Calculated properties

Ti-site Sc (Sc_{Ti}) in Ti2FePt (space group P4/mmm, no. 123) (1 out of 16) was studied in PBEsol, where its substitution energy equals 0.13 eV. Within r2SCAN+D3(BJ), a two-dimensional (2D) nanosheet of Sr2ZnO2I2 (space group I4/mmm, no. 139) (1L nanosheet) is found to have an electron affinity of 3.25 eV. Within r2SCAN+SOC, a Ca8PtIn2(001) slab (space group C2/m, no. 12) (20.2 Å thick film) (remark: doubtful: it includes the strain energy of another functional's geometry) is found to have a surface energy of 0.75 J/m2. La3ScZn4 (space group P4/mmm) was studied in HSE03, where its density of states within about 0.2 eV of the Fermi level equals 0.949 states/eV per atom. Within HSE12s, a CoNiInSb(100) slab (space group P2_1, no. 4) (19.4 Å thick film) is found to have a calculated band gap of 0.00 eV. Within r2SCAN, Al-site Sn (Sn_{Al}) in Sc9ZrAl2 (space group P4/mmm, no. 123) (1 out of 4) is found to have a substitution energy of -0.84 eV. Within r2SCAN, Ga-site Si (Si_{Ga}) in Mn4Co5Ga (space group P4/mmm, no. 123) (1 out of 4) is found to have a density of states within about 0.4 eV of the Fermi level of 0.724 states/eV per atom, a spin polarisation near the Fermi level of 52.88 %, a net spin moment of the cell of 67.56 μB and a largest spin moment on one atom of 3.255 μB. Within SevenNet-l3i5 (machine-learned potential), Al substituting for B in AlB2-type YB2 (space group P6/mmm) (1 in 16) is found to have a substitution energy of 1.30 eV. Within LDA, ilmenite-type ZnGeO3 (space group R-3) (remark: doubtful: it includes the strain energy of another functional's geometry) is found to have a formation energy of -1.93 eV/atom. Within r2SCAN, Ga-site Ge (Ge_{Ga}) in Sc3Zn7Ga2 (space group C2/m, no. 12) (1 out of 6) is found to have a density of states within about 0.4 eV of the Fermi level of 0.557 states/eV per atom. Cd3Zn2S5 (space group Imm2) was studied in HSE12s, where its calculated smallest direct gap equals 2.530 eV. A two-dimensional (2D) nanosheet of Pb2ZnO2Cl2 (space group C2/m, no. 12) (2 monolayers) was studied in TASK, where its ionization energy equals 5.78 eV.